DFT results

Formula, Case, Theory, Remark, "sum of the lowest formation energy and the long-range migration barrier, charge +1 [eV]"
interstitial H in amorphous InGaZnO4 (cooled at 270 K/ps), "168-atom sample no. 5, Fermi level at the conduction band minimum, against ½H2", HISS, "a learned potential made the glass; the activation energy is too high, to judge by measurements", 0.32